compound; case; theory; remark; Em (hop into adjacent Ru vacancy) [eV]
amorphous Ru₃₇Ta₃₇N₂₆ with one Ru atom replaced by P; mean over sites; RPBE on r²SCAN geometries; "not checked against measurements; a learned potential made the glass; only 2 sites gave a value; sites were chosen for an easy hop of the host's atom"; 1.34
amorphous Ru₇₂B₂₈ with one Ru atom replaced by Zn; mean over sites; DFT (r2SCAN); "not checked against measurements; a learned potential made the glass; other atoms move most in some hops; some hops end in hardly any well; sites were chosen for an easy hop of the host's atom"; 0.47
amorphous Ru₅₀Zr₅₀ with one Ru atom replaced by Zr; mean over sites; DFT (r2SCAN); "not checked against measurements; a learned potential made the glass; only 1 site gave a value; sites were chosen for an easy hop of the host's atom"; 1.05
amorphous Ru₇₂B₂₈ with one Ru atom replaced by Ge; mean over sites; PBEsol on r²SCAN geometries; "not checked against measurements; a learned potential made the glass; some hops end in hardly any well; some hops don't start from their lowest state; only 2 sites gave a value; sites were chosen for an easy hop of the host's atom"; 0.66